Simulation summary

rev-vdW-DF2 gives a 2D slab of Ge$_{2}$Sb$_{4}$Se$_{3}$Te$_{5}$ [Cm, no. 8] (thickness 1 layer) (remark: doubtful) an ionization energy of 5.59 eV. WC gives the (11-20) surface plane of ScAuGe [P6$_{3}$mc, no. 186] (8.7 Å thick film) an ionization energy of 4.06 eV.